DFT results

Calculations on Hf₂Co₃Ir (space group R3̄m) with DFT (r2SCAN) yield a mean interband ε2 from 800 to 2500 nm of 46.